Calculations on an extra hydrogen atom in an interstitial position near the boundary between HfO$_2$ (amorphous) and WSe$_2$ (monolayer) (0.4 Å into the monolayer WSe2 from interface 2, bonded to 1 O at charge +1, bonded to 1 Hf at charge -1, Fermi level at the VBM of monolayer WSe2, against H2 molecules) with r2SCAN+rVV10 (remark: one site in one model; not checked against measurements) yield a ΔE$_f$, charge state 0 of 1.88 eV and a ΔE$_f$, charge state -1 of 2.38 eV.
Calculations on near-interface O vacancy in HfO$_2$/Ge(001) (3.4 Å into the amorphous HfO2 from interface 1, the upper (001) face of Ge against HfO2, at a site bonded to 3 Hf, Fermi level at the VBM of Ge, against O2 molecules) with HISS (remark: one site in one model; includes a wider rearrangement of the stack; the defect moves or rebonds away from this site; not checked against measurements) yield a ΔE$_f$, charge state 0 of 3.04 eV.